{"formula": "Cs₄PtO₄", "sg": "C2/m", "case": "+1.5% isotropic strain within the (001) plane", "xc": "BLYP", "density of states within about 0.2 eV of the Fermi energy [states/eV per atom]": 1.373}
{"formula": "Tb₂O₃", "sg": "P-3m1", "xc": "HSE12s", "magnetization M [μB per atom]": 2.40}
{"formula": "HfWMn₄", "sg": "F-43m", "case": "ε_[111] = +3%, uniaxial", "xc": "PBEsol+DMFT", "computed band gap [eV]": 0.00}
{"formula": "beta-FeSi₂", "expt.": "smallest direct gap 0.83 eV", "xc": "DSH", "computed direct band gap [eV]": 1.573}
{"formula": "GeS", "sg": "P4/nmm", "xc": "HSE06", "optical transition energy (median) [eV]": 2.947}
{"formula": "Ta3Nb2Fe", "sg": "Cmmm", "case": "spins ferromagnetic", "xc": "r2SCAN", "ΔEf [eV per atom]": 0.06}
{"formula": "Ga₄SnSb₂Te", "sg": "Fmm2", "xc": "HSE06", "atomic volume [Å^3/atom]": 29.5}
{"formula": "C₁₀H₆Al₂F₄N₄", "sg": "C2/m", "xc": "HISS", "average electron effective mass [m_e]": 2.68}
{"formula": "LaCoPtSi₂", "sg": "P4/nmm", "case": "FM", "xc": "LDA", "density of states within about 0.2 eV of the Fermi energy [states/eV per atom]": 0.615, "spin polarization near the Fermi level [%]": 10.90, "largest on-site spin moment [Bohr magnetons]": 0.416}
{"formula": "Y5CoHg4", "sg": "P4/mmm", "case": "at 2 GPa", "xc": "HSE06", "atomic volume [Å^3/atom]": 24.0}
{"formula": "FeMn₄Ni₄", "sg": "I4/mmm", "xc": "PBEsol", "remark": "not the ground state; doubtful", "atomic volume [Å^3/atom]": 10.2}
{"formula": "Rb₂HfCl₄Br₂", "sg": "C2/m", "case": "at the lattice parameters of Cs₂HfCl₄Br₂", "xc": "r²SCAN0", "computed band gap [eV]": 6.08}
{"formula": "NbPdSi", "sg": "Pnma", "case": "ε_[100] = +1%, uniaxial", "xc": "optB86b-vdW", "density of states within about 0.4 eV of the Fermi energy [states/eV per atom]": 0.564}
{"formula": "SiCl₄", "sg": "I-43m", "xc": "vdW-DF3-opt2", "elastic constant C11 [GPa]": 5.02, "elastic constant C12 [GPa]": 6.19, "elastic constant C44 [GPa]": 6.58}
{"formula": "MnCoNi₂B₄", "sg": "Pm", "xc": "WC", "remark": "doubtful: it includes the strain energy of another functional's geometry", "ΔEf [eV per atom]": -0.38}
{"formula": "CuAlSiTe₄", "sg": "I-4", "case": "-2% isotropic strain within the (001) plane", "xc": "PET-OMAD-S (machine-learned potential)", "energy difference ΔE with respect to the unstrained lattice [meV atom⁻¹]": 2.868, "average in-plane stress (tensile positive) [GPa]": -0.820}
{"formula": "C16H4Cl4P4", "sg": "P-1", "xc": "r2SCAN", "remark": "doubtful: it includes the strain energy of another functional's geometry", "ΔEf [eV per atom]": 0.12}
{"formula": "LiZrRhGe", "sg": "F-43m", "xc": "r2SCAN", "harmonic mean of the directional hole effective masses [m_e]": 0.890, "Hill shear modulus [GPa]": 68.52, "polycrystalline Young's modulus (Hill) [GPa]": 177.7, "elastic constant C11 [GPa]": 200.4, "elastic constant C12 [GPa]": 118.8}
{"formula": "Ni₂AuSn₂", "sg": "P3m1", "xc": "WC", "density of states within about 0.2 eV of the Fermi energy [states/eV per atom]": 0.416}
{"formula": "CuS2C2O6H6", "sg": "P-1", "xc": "mBEEF", "largest on-site spin moment [Bohr magnetons]": 0.759}
{"formula": "Fe3Se4", "sg": "Fd-3m", "xc": "SevenNet-0 (machine-learned potential)", "remark": "not the ground state", "compression modulus [GPa]": 45}
{"formula": "MgTiCl₆", "sg": "P3", "xc": "mBEEF", "remark": "doubtful: it includes the strain energy of another functional's geometry", "ΔEf [eV per atom]": -1.80}
{"formula": "ordered CuTe₀.₂₅Se₀.₂₅S₁.₅", "sg": "P1", "xc": "LDA", "average electron effective mass [m_e]": 0.62}
{"formula": "MgMo₅Te₈", "sg": "F-43m", "xc": "MACE-MPA-0 (machine-learned potential)", "atomic volume [Å^3/atom]": 27.0}
{"formula": "MgHgS2", "sg": "Pmc21", "xc": "SCAN", "average electron effective mass [m_e]": 0.19}
{"formula": "HfSc₂Pt₂Ag₃", "sg": "Amm2", "case": "under 5 GPa", "xc": "HSE06", "atomic volume [Å^3/atom]": 18.3}
{"formula": "HfNb3Co8Ru4", "sg": "Pm-3m", "xc": "r2SCAN", "density of states within about 0.4 eV of the Fermi energy [states/eV per atom]": 0.966, "spin polarization near the Fermi level [%]": -3.59, "largest on-site spin moment [Bohr magnetons]": 1.876}
{"formula": "Y₄CPb₂", "sg": "I4/mmm", "xc": "SevenNet-l3i5 (machine-learned potential)", "atomic volume [Å^3/atom]": 26.7}
{"formula": "beta-Y₂NCl₃", "case": "ε_[010] = +1.2%, uniaxial", "xc": "PBEsol", "harmonic mean of the directional hole effective masses [m_e]": 2.358, "energy difference ΔE with respect to the unstrained lattice [meV atom⁻¹]": 0.821, "uniaxial stress σ (positive in tension) [GPa]": 1.020}
{"formula": "CCl₂Se₄", "sg": "Pna2₁", "xc": "rVV10", "ΔEf [eV per atom]": 0.01}
{"formula": "HgGaSbSe", "sg": "R3m", "xc": "r2SCAN", "compression modulus [GPa]": 51}
{"formula": "FeSbP", "sg": "Pmn2₁", "xc": "rSCAN", "ΔEf [eV per atom]": -0.07}